Computed values

Crystal  Symmetry  Case  Theory  Remark  Result
clean NiAl(110) surface  -  ordered monolayer of the carboxylic acid C7H6O2 (R-COOH → RCOO* + ½ H2, R = phenyl), 4.33 molecules per square nanometre, with 2 in the computational cell  optB88-vdW on rev-vdW-DF2 geometries  this kind of calculation missed its lab check; such changes were mostly too negative; noisy by about 0.05 eV  overlayer-induced change in work function ΔW -1.92 eV
clean Mo(110) surface  -  Al atom (bonded to C, and to 3 Mo of the surface) of intact adsorbed AlHMe2, surface coverage 0.89 nm⁻²  PBEsol ΔSCF on r²SCAN+rVV10 geometries  its lab check passed, but had no case like this; partly dissociated, with a bond stretched by over 18%; its calibration, in a metal, may not carry over; at best metastable, as a reacted form is lower  Al 2p3/2 binding energy (referenced to the Fermi level, calibrated to one measured line) 72.61 eV
beta-Si3N4  P63/m, No. 176  iridium substitutional on silicon (IrSi), charge 0, spin 1/2, about Cs symmetry, nucleus: N with 2 Si at 1.69 to 1.71 Å and 1 Ir at 1.97 Å, 1.97 Å from the atom with the most spin, mean of 2 alike  DD-PBE0 on HSE06 geometries  -  isotropic hyperfine parameter A_iso of ¹⁴N 4.72 MHz; ¹⁴N dipolar HFCC A_dip (A∥ = A_iso + 2A_dip) 5.10 MHz; e²Qq/h (¹⁴N) -2.72 MHz; Voronoi atomic spin population ρ 0.093 electrons
InAl3P4  P-43m, No. 215  ruthenium substitutional on indium (RuIn), chemically ordered alloy  r²SCAN with HSE06 band edges  -  q_max (stable charge states) 1 e
AlN(0001) under H coverage  -  reaction B(C2H5)3(g) + H* → B(C2H5)2* + C2H6(g) (exchange with a surface group; the molecule's C atom bonds to the surface group's H atom, and the rest of the molecule stays on the surface) at a surface Al atom, 3/4-monolayer H on the top-layer atoms, 1.00 nm² in-plane cell  r²SCAN+rVV10  -  ZPE(TS) − ZPE(adsorbed reactants) 0.02 eV; zero-point energy correction to the transition-state energy relative to the separated reactants 0.03 eV; ZPE correction to E_ads (before reaction) 0.01 eV; zero-point vibrational energy (ZPVE) correction to the energy of reaction, from separated reactants to separated products 0.00 eV
dissociation of adsorbed OCFO into adsorbed CFO and O on Cu(111)  -  -  RPBE//rev-vdW-DF2  -  transition-state energy relative to the adsorbed reactant 2.21 eV
aqueous W–N bond cleavage by H2O2 (O–O bond intact) in the WO2(OH)-NHWO2OH cluster model of an oxidized tungsten nitride surface  -  3 extra explicit H2O, [etchant] = 1 M, incoming ligand coordinates to the metal first  r²SCAN-D4/SMD//B3LYP-D4  this method missed its lab check; the change with temperature is unreliable; the metal has fewer neighbors than in many solids, so may react far more easily than its film; the metal may hold too few waters; ωB97M-V's barriers on metals are below measured ones; forms with a further bridge, which can be much lower, were left out  common logarithm of the transition-state theory (TST) rate per bond per second in 1 molar etchant at 80 °C 8.8
C  Fd-3m, No. 227  tin-hydrogen pair (Sn(C)–H(i)), charge +1, nearly C3v symmetry, local vibrational mode: the 2nd highest of 2, a bend or wag of H across its bond to C, 2-fold degenerate  DFT (r2SCAN)  -  harmonic vibrational frequency 1503 cm^-1; harmonic vibrational frequency ω calculated with the smaller number of displacements used for comparing DFT functionals 1518 cm^-1
the aqueous cleavage of the Si-N bond of Si(NH2)3-NH2 (a cluster model of silicon nitride) by OH⁻  -  6 further explicit waters, etchant at 1 mol/L, associative path  r²SCAN-D4/SMD//B3LYP-D4  this method missed its lab check; in ωB97M-V/SMD it lies below a neighboring minimum, so is no barrier from that side  Gibbs free energy change from the isolated reactants to the second transition state (hydrogen transfer) at 25 °C 15.1 kJ mol⁻¹; Gibbs free energy of TS3 (Si-N bond cleavage and H transfer) relative to the separated reactants at 25 °C 1.9 kJ mol⁻¹
hydroxylated (0001) slab of hexagonal La2O3 (OH coverage: 10.0 nm⁻²)  -  surface O atom (bonded to 2 La, and to Zr of the adsorbate; 0.2 Å below the adsorbate-free surface's top heavy atom; one of 2 alike) beside the adsorbed product of the step O-H* + O-Zr(NEtMe)3* → (O)2Zr(NEtMe)2* + HNEtMe (earlier: Zr(NEtMe)4 binds at O-H and loses NEtMe as HNEtMe), surface coverage 0.83 nm⁻²  r²SCAN ΔSCF on r²SCAN+rVV10 geometries  its lab check passed, but had no case like this; one of several forms of this termination; the surface is metastable, as it has a lower form; the product may have lower forms; a little less sure, as it converged slowly  BE(O 1s) relative to E_vac of the surface prior to adsorption (single-line experimental calibration) 532.43 eV
4H-SiC  P63mc  N on C's site next to Ti on Si's site, 4H polytype, charge 0, spin 1/2, on the hexagonal site of C and the quasi-cubic site of Si, about Cs symmetry, nucleus: Si with 4 C at 1.85 to 1.91 Å, 3.22 Å from the atom with the most spin, mean of 2 alike  DD-PBE0 on HSE06 geometries  the isotropic part lacks core polarization  isotropic ²⁹Si hyperfine parameter A_iso -11.9 MHz; axial component b of the ²⁹Si hyperfine tensor (A∥ = a + 2b) -0.64 MHz
a-InZnO (In:Zn = 1:5)  -  O atom (bonded to 4 Zn; 2.82 Å from the defect) at an O vacancy (charge 0; the missing O was bonded to 4 Zn; nearest metals Zn at 1.7 Å, Zn at 1.8 Å, Zn at 1.9 Å, Zn at 2.1 Å and Zn at 3.2 Å)  HSE06 on r²SCAN geometries  such values missed their lab check; a learned potential made the glass; it may ionize in a larger cell; the sign means little, as η is near 1  C_Q(¹⁷O) 2.24 MHz
Mg1 Se2 Zn1  P-4m2  K dopant on a Zn site, an ordered alloy  DD-RSH-CAM  a lower state may be missing; a charge may not be stable; this method missed its lab check  charge-state transition level (1+/0) referenced to the VBM 0.85 eV; charge-state transition level (1+/0) under the CBM 2.90 eV; charge-state transition level (0/1-) referenced to the VBM 0.87 eV; charge-state transition level (0/1-) under the CBM 2.88 eV
reaction Rh(CH2CHCHCH2)(Cp)* → Rh(CH2CHCCH2)(Cp)* + H* on Rh(111)  -  -  r²SCAN+rVV10//rev-vdW-DF2  the same calculation in rev-vdW-DF2 missed its lab check; an adsorbate's ring lies on the surface, and has nearly left its metal; the slab's lower magnetic state isn't used  transition-state energy relative to the adsorbed reactant 0.60 eV
glassy In2O3  -  In atom (bonded to 5 O and 2 H; to 6 O without the defect; 2.02 Å from the defect) at an O vacancy holding two H (charge 0; as two H on metals; the missing O was bonded to 4 In; nearest metals In at 2.0 Å, In at 2.2 Å, In at 2.3 Å, In at 2.4 Å and In at 3.3 Å)  DFT (r2SCAN)  not checked against measurements; a learned potential made the glass; with the core hole its sign may differ  initial-state contribution to the In 1s binding energy shift from the average over In atoms in the defect-free film 0.55 eV; defect-induced initial-state shift in the In 1s binding energy of the same atom 0.36 eV
Ru substituting for Ti in amorphous Ti42Si8N50  -  averaged over the different sites  PBEsol on r²SCAN geometries  not checked against measurements; a learned potential made the glass; some hops don't start from their lowest state; some hops differ from the host atom's; sites were chosen for an easy hop of the host's atom  Eb(solute–V_Ti), neighbouring pair, positive for attraction 0.10 eV